[rev-vdW-DF2//r2SCAN+rVV10] hydroxylated (101) face of α-cristobalite (SiO2) bearing 4.9 Q³ silanols per nm², etch step (*O)2ZrF2 + HF(g) + H2O(g) → (*O)ZrF3···*OH + H2O(g) (HF adding across the Zr-O back bond, with H2O as the proton's relay; once the site has reacted with 1 HF; Zr in place of the reacting Si atom; the site also has a dative bond to *OH), simulation cell of 1.63 nm² (remark: r2SCAN+rVV10 missed its lab check on barriers; the product is barely a minimum): reverse barrier (from the adsorbed products) = 0.01 eV
[PBEsol] rutile-type TiO2 with 1 substitutional Be on the Ti sublattice and 2 interstitial H per 16-formula-unit cell, most stable of the configurations tested, unstressed P1 structure, axes as in ideal rutile with a ≤ b (remark: the same calculation in r2SCAN+rVV10 missed its lab check; the rutile cell is partly reconstructed; the rutile cell can't hold a distortion that may lower it; the cell is polar, so this may be a frozen ferroelectric's response; undoped rutile TiO2 comes out much too soft): soft-mode frequency along a = 79 cm-1, soft-mode frequency along b = 86 cm-1, soft-mode frequency along c = 63 cm-1, soft-mode share of the ionic permittivity along a = 0.14, soft-mode share of the ionic permittivity along b = 0.12, soft-mode share of the ionic permittivity along c = 0.48